| crystal | symmetry | system | functional | result |
|---|---|---|---|---|
| CuO | P6₃mc, No. 186 | boron substitutional on copper (site 3 of 3), 1 in every 18 substituted | DFT-r2SCAN | N(E) within ~0.4 eV of EF 0.563 states/eV per atom; degree of spin polarisation around EF -69.29 %; total spin magnetic moment of the cell 15.85 μ_B; highest spin magnetic moment among all atomic sites 0.655 μ_B |
| cubic LaIn3 | No. 221 | - | DFT-PBEsol | N(E) within ~0.4 eV of EF 0.450 states/eV per atom |
| tetragonal Hf4CN3 | No. 139 | - | revTPSS | N(E) within ~0.4 eV of EF 0.247 states/eV per atom |
| Si2CGe | Cm | neutral Si-on-C antisite (site 3 of 3), 24-atom cell | DFT-PBEsol | N(E) within ~0.4 eV of EF 0.135 states/eV per atom |
| cubic Fe2Co21B6 | No. 225 | neutral boron vacancy defect (VB), 29-atom cell | PW91 | N(E) within ~0.4 eV of EF 1.111 states/eV per atom; degree of spin polarisation around EF -54.32 %; total spin magnetic moment of the cell 31.46 μ_B; highest spin magnetic moment among all atomic sites 2.746 μ_B |
| AgInS2 | P3m1 | Si substituting for In, 1 in 9 | DFT-PBEsol | N(E) within ~0.4 eV of EF 0.216 states/eV per atom |
| cubic Ag4LiZn3 | No. 229 | - | DFT-r2SCAN | N(E) within ~0.4 eV of EF 0.279 states/eV per atom |
| orthorhombic WMoSi4 | No. 65 | neutral antisite silicon on the molybdenum sublattice (SiMo), 48-atom cell | DFT-PBEsol | N(E) within ~0.4 eV of EF 0.249 states/eV per atom |
| C15 ScIr2 | Fd-3m | neutral Ir vacancy, 24-atom cell | DFT-PBEsol | N(E) within ~0.4 eV of EF 0.791 states/eV per atom |
| tetragonal Hf2CN | No. 123 | chlorine replacing nitrogen (ClN), 1 in 8 | revTPSS | N(E) within ~0.4 eV of EF 0.231 states/eV per atom |
| Ti4C3N | R-3m | neutral N-on-C antisite (site 1 of 2), 32-atom cell | BLYP | N(E) within ~0.4 eV of EF 0.256 states/eV per atom |
| trigonal NbWSSe3 | No. 156 | neutral tungsten vacancy defect (VW), 24-atom cell | GFN1-xTB (tight binding) | N(E) within ~0.4 eV of EF 0.873 states/eV per atom |